First-principles data

With r2SCAN+rVV10, we obtain for one Sc atom on free-standing graphene with a six-atom hole (one ring) whose 6 rim atoms each carry one H (at the transition state for passing through) a sheet deformation energy of 2.34 eV.
With HSE06 on r2SCAN geometries, we obtain for an O vacancy (charge +1; the missing O was bonded to 3 In and 1 Zn; nearest metals In at 2.2 Å, In at 2.2 Å, Zn at 2.7 Å, In at 2.8 Å and Zn at 3.7 Å) in amorphous oxide with a metal composition of In:Ga:Zn = 10:1:1 (remark: not checked against measurements; a learned potential made the glass; this form is never the stable one in HSE06) a second-moment width √M$_2$ of the full In, Ga and H ESR hyperfine envelope of 495.8 mT, a standard deviation of the full EPR spectrum due to In, Ga and H hyperfine splittings excluding the largest-contributing nucleus of 34.2 mT and a normalized participation ratio of the spin density (~180-atom cell) of 0.030.
Calculations on a Hf$_{\mathrm{Si}}$-C$_{\mathrm{Si}}$ pair in β-silicon nitride (charge -1, C1 but nearly Cs symmetry, atom: the defect's C, with 3 N as neighbours) with r2SCAN meta-GGA yield a maximum eigenvalue of the atom's 3×3 on-site Hessian block (all other atoms frozen) of 47.7 eV/Å², a middle eigenvalue of the on-site force-constant matrix with all other atoms held fixed of 32.0 eV/Å² and an on-site IFC (softest axis, other atoms fixed) of 8.26 eV/Å².
Calculations on the reaction O$_2$* → 2 O* on Al-terminated RuAl(100) with r2SCAN+rVV10//rev-vdW-DF2 (remark: not checked against measurements) yield a ΔE of reaction with adsorbates at infinite separation of -3.68 eV.
Calculations on wurtzite AlN with In on 33.3% of the cation sites ((0001) film at -1% biaxial strain, one quasi-random Al32In16N48 cell) with r2SCAN+rVV10 yield a crystal volume per cation-sublattice site of 23.45 Å^3, an axial ratio c/a of 1.638, a mean wurtzite internal parameter u of 0.3767 and a mean of the two in-plane normal stresses (positive in tension) of -4.0 GPa.
With transition-state theory on HSE06-D3(BJ)//r2SCAN+rVV10, we obtain for the etch step (*O)3Si(OH) + HBr(g) → (*O)3SiBr + H2O(g) (HBr replacing OH) on OH-covered amorphous SiO$_2$ (4.1 nm⁻²) (reactant-state bonds at one Si centre: r(Si–O) = 1.59/1.61/1.64/1.65 Å, cell area = 1.45 nm²) (remark: r2SCAN+rVV10 missed its lab check on barriers; a lower path may exist; one patch of a glass that a learned potential made; one site of one small amorphous model; the surface is metastable, as it has a lower form) a log10 of the pseudo-first-order rate constant in s⁻¹ per free site, from the gas at 1 Torr and 25 °C of -15.5, a log10 of the pseudo-first-order rate constant in s⁻¹ per free site, from the gas at 1 Torr and 250 °C of -7.7, a log10 of the pseudo-first-order rate constant in s⁻¹ per free site, from the gas at 1 Torr and 600 °C of -3.5, a lg(k/s⁻¹) at 25 °C, reactant already adsorbed of -12.8, a lg(k/s⁻¹) at 250 °C, reactant already adsorbed of -1.8 and a lg(k/s⁻¹) at 600 °C, reactant already adsorbed of 4.2.
Calculations on gaseous SnMe3(NC4H8) (name: trimethyl(pyrrolidino)tin) with ωB97X-D3(BJ) yield a ZPE correction of 6.203 eV.
Calculations on TiCl4 adsorbed on a full inhibitor layer of bis(dimethylamino)dimethylsilane (bound by SiMe2(NMe2)2 → SiC6H17N2* + ½ H2; 1.9 per nm²) on bare Ru(0001) (1.57 nm² cell) with optB88-vdW//r2SCAN+rVV10 (remark: not checked against measurements; it binds more strongly between the inhibitors; the adsorbed precursor is ionized, so this holds only at about one per cell) yield an E$_{ads}$ of the molecule (negative = bound) of -1.00 eV.
With RPBE + a Boltzmann size-effect model, we obtain for delta-Pd2Al3 (space group P-3m1) (averaged over orientations, single crystal with fully diffuse surfaces) (remark: not checked against measurements; its bulk resistivity comes from a calculation that missed its lab check) a square-wire resistivity at 295 K and 5 nm linewidth of 37.0 micro-ohm cm, a square-wire resistivity at 295 K and 10 nm linewidth of 22.2 micro-ohm cm, a square-wire resistivity at 295 K and 20 nm linewidth of 14.7 micro-ohm cm and a square-wire resistivity at 295 K and 50 nm linewidth of 10.1 micro-ohm cm.
With DFT (PBEsol), we obtain for P42/nmc tetragonal ZrO$_2$, Zn on 3.12% of cation sites, compensating O vacancies on 1.56% of O sites (coherent with the (111) plane of the polar phase at +2% biaxial strain, in its own most stable orientation, one SQS supercell (Zr$_{31}$ZnO$_{63}$)) (remark: not checked against measurements; the tetragonal cell is distorted, and is tetragonal only on average) a mean optical dielectric constant of 5.44.
Calculations on the gas-phase dissociative ionization e⁻ + WO(OMe) → WO⁺ + OCH3 + 2 e⁻ with CCSD(T)//ωB97X-D3(BJ) (remark: not checked against measurements) yield a minimum energy thermochemically required for the reaction at 0 K of 12.29 eV.
Calculations on Cl$_{\mathrm{C}}$ in carbon (space group Fd$\bar{3}$m) with r2SCAN meta-GGA (remark: the spin is unsure) yield an on-site magnetic moment of Cl in the 0 charge state, integrated over the PAW sphere of 0.15 μB, an on-site magnetic moment of Cl in the -1 charge state, integrated over the PAW sphere of 0.30 μB and an on-site magnetic moment of Cl in the -2 charge state, integrated over the PAW sphere of 0.18 μB.